First-principles data

formula	symmetry	system	functional	result
RhCu3	I4/mmm, #139	(112) surface plane	PET-MAD	adsorption energy of intact H2O from a machine-learned potential, with geometries optimized by the same potential -0.40 eV
TeSe2O6	P2_1/c, #14	-	r2SCAN+rVV10	theoretical density 4.44 g cm⁻³; ΔE vs. competing phases 78 meV per atom; cohesion energy 3.56 eV/atom